Calculated properties

Q: What does r²SCAN+rVV10 shifted to the HSE06 gap give for C10H12N4O5S2Zn (C2/c)?
A: The b-axis refractive index at 589 nm is 1.66, the real part of the refractive index at 589 nm with the electric field 30° off the a axis is 1.84 and the principal refractive index at 589 nm (axis inclined 28° to c) is 1.89.

Q: What does r²SCAN + SOC give for Ca₅Ge₂P₆ (Pbam)?
A: The E_g (r2SCAN+SOC) is 0.10 eV.

Task: estimate the DFT-r2SCAN result for Rb₂Li₁₄Pb₃O₁₄ (Immm).
Answer: average net Bader charge per Rb atom 0.83 e, average net Bader charge per Li atom 0.88 e, average net Bader charge per Pb atom 2.02 e and average net Bader charge per O atom -1.43 e

Task: estimate the r²SCAN+rVV10 result for AlHCl₄ (C2/c).
Answer: V_zz(Al) -0.62 ×10²¹ V/m², asymmetry parameter η of the Al EFG tensor 0.04, unsigned quadrupole coupling constant (QCC) of Al 2.19 MHz, max. NQR freq. (Al) 0.657 MHz, V_zz(H) 0.52 ×10²¹ V/m² and asymmetry parameter η of the H EFG tensor 0.08

Task: estimate the DFT-r2SCAN result for Li₄Sr₃Si₂N₆ (C2/m).
Answer: G 67.0 GPa, E-modulus 164 GPa, ν 0.22, mass density 3.91 g/cm3, incompressibility K 97.4 GPa and universal elastic anisotropy index 0.29

Q: What does r²SCAN+rVV10 give for NH₄OsCl₆ (P1̄)?
A: The theoretical energy gap is 1.02 eV.

Task: estimate the DFT-HSE06 result for Ag₇SbTe₆ (R3).
Answer: theoretical energy gap 0.00 eV

Task: estimate the r²SCAN+rVV10 shifted to the HSE06 gap result for BiInSn₂S₅ (Cmc2₁).
Answer: n_∞ 3.28, optical dielectric constant 10.8, n(589 nm) 4.09, optical birefringence (λ → ∞) 0.250, birefringence at 589 nm 0.828 and lowest photon energy with direct absorption coefficient α_dir ≥ 1 μm⁻¹ 1.79 eV

Task: estimate the DFT-r2SCAN result for Sr3CaNb2O9 (P21/c).
Answer: C46 -3.4 GPa

Q: What does DFT-r2SCAN give for CaCuMg₁₄O₁₆ (Pmmm)?
A: The E_f is -2.80 eV per atom.

Q: What does r²SCAN+rVV10 give for Y₆SnTe₅ (C2/m)?
A: The interband contribution to ε_2 at 0.5 eV is 14, the interband contribution to ε_2 at 0.75 eV is 4.0, the interband contribution to ε_2 at 1 eV is 1.8, the interband contribution to ε_2 at 1.25 eV is 1.4, the interband contribution to ε_2 at 1.5 eV is 1.8 and the interband contribution to ε_2 at 2 eV is 5.1.

Task: estimate the DFT-r2SCAN result for VRhIrGa (I4̄m2).
Answer: V_zz(V) 4.27 ×10²¹ V/m², asymmetry parameter η of the V EFG tensor 0.01, unsigned quadrupole coupling constant (QCC) of V 5.37 MHz, max. NQR freq. (V) 1.15 MHz, V_zz(Rh) 3.27 ×10²¹ V/m² and asymmetry parameter η of the Rh EFG tensor 0.01

Task: estimate the DFT-r2SCAN result for Y₄PtAg (F4̄3m).
Answer: shortest Y–Pt distance 2.83 Å, Ag–Ag nearest-neighbor distance 3.14 Å and shortest Y–Ag distance 3.24 Å

Q: What does r²SCAN+U+rVV10 give for rhombohedral CrCl3 (R-3)?
A: The B_0 is 24 GPa.

Q: What does r²SCAN+rVV10 give for SrPbSn₂Br₈ (P2/m)?
A: The shortest Sn–Br distance is 2.96 Å, the shortest Pb–Br distance is 3.01 Å and the shortest Sr–Br distance is 3.03 Å.

Task: estimate the DFT-r2SCAN result for Hf₄PdAu (P4/mmm).
Answer: interband contribution to ε_2 at 3 eV 17 and interband contribution to ε_2 at 5 eV 11

Task: estimate the r²SCAN+rVV10 result for La₂GaTe (P4/mmm).
Answer: interband contribution to ε_2 at 3 eV 6.3 and interband contribution to ε_2 at 5 eV 7.8

Q: What does DFT-r2SCAN give for Y3AgIn3 (C2/m)?
A: The 4d-projected local density of states at the Fermi level per eV per yttrium atom is 0.94, the 4d-projected local density of states at the Fermi level per eV per silver atom is 0.069, the 5s-projected local density of states at the Fermi level per eV per indium atom is 0.017 and the 5p-projected local density of states at the Fermi level per eV per indium atom is 0.32.

Task: estimate the DFT-r2SCAN result for Sr2RhZn3Ge4 (P-4m2).
Answer: interband contribution to ε_2 at 3 eV 9.1 and interband contribution to ε_2 at 5 eV 8.5

Q: What does DFT-r2SCAN give for SrGd₂O₄ (Pnma)?
A: The G is 60.6 GPa, the E-modulus is 153 GPa, the ν is 0.26, the mass density is 7.31 g/cm3, the incompressibility K is 101 GPa and the universal elastic anisotropy index is 0.31.

Q: What does DFT-HSE06 give for RbLiBiF₆ (P3̄1c)?
A: The maximum absolute site-projected moment within Bi spheres is 0.15 Bohr magnetons and the maximum absolute site-projected moment within F spheres is 0.12 Bohr magnetons.

Q: What does DFT-r2SCAN give for CaNi4GeP2 (P4/mmm)?
A: The optical absorption per unit volume of a small spherical particle in water between 400 and 700 nm is 22 μm²/μm³ and the optical absorption per unit volume of a small spherical particle in water between 700 and 1350 nm is 7.3 μm²/μm³.

Q: What does r²SCAN+rVV10 shifted to the HSE06 gap give for KScGeS₄ (P2₁/m)?
A: The n_∞ is 2.27, the optical dielectric constant is 5.16, the n(589 nm) is 2.39, the optical birefringence (λ → ∞) is 0.142, the birefringence at 589 nm is 0.181 and the lowest photon energy with direct absorption coefficient α_dir ≥ 1 μm⁻¹ is 3.10 eV.

Task: estimate the DFT-r2SCAN result for BaHg(SeO₃)₂ (R3̄).
Answer: ΔE_hull 61 meV atom⁻¹, cohesive energy E_c 3.79 eV per atom, mass density 5.80 g/cm3 and formation energy per atom including spin-orbit coupling -1.320 eV per atom